Computed values

r2SCAN predicts that SrScGa [P4/nmm, #129] (remark: doubtful: the gap is so narrow that the bands may be crossed or inverted) has a theoretical direct gap E_g,dir of 0.192 eV.